Computed values

Ta–O bond-breaking step in the wet etching of Ta2O5 (modeled by the TaO(OH)2-OTaO(OH)2 cluster) by aqueous HO2⁻ with retention of the etchant's O–O bond, 3 extra explicit H2O, [etchant] = 1 M, incoming ligand coordinates to the metal first
functional: PBE0-D3(BJ)/SMD//B3LYP-D4
remark: this method missed its lab check; in ωB97M-V/SMD it lies below a neighboring minimum, so is no barrier from that side; includes the metal's uptake of water; the metal may hold too few waters; forms with a further bridge, which can be much lower, were left out
G(TS3, H transfer) − G(isolated reactants) at 25 °C: -131.4 kJ mol⁻¹

reaction Si(OH)3-SiH(SiH3)2 + HF (Si-Si cleavage, aqueous, Si cluster model), extra explicit waters: 3, etchant: 1 M, mechanism: associative
functional: ωB97M-V/SMD//B3LYP-D4
remark: this method missed its lab check; in ωB97M-V/SMD it lies below a neighboring minimum, so is no barrier from that side
G(TS3, H transfer) − G(isolated reactants) at 25 °C: 33.9 kJ mol⁻¹

Si(OH)2F–OSiH3 + H2O (aqueous Si–O cleavage, SiO2 cluster model), 1 extra explicit H2O, pure water with no added etchant, stepwise via adduct
functional: r2SCAN-D4/SMD//B3LYP-D4
remark: this method missed its lab check; in ωB97M-V/SMD it lies below a neighboring minimum, so is no barrier from that side
Gibbs free energy of TS3 (Si-O bond cleavage) relative to the separated reactants at 25 °C: 47.8 kJ mol⁻¹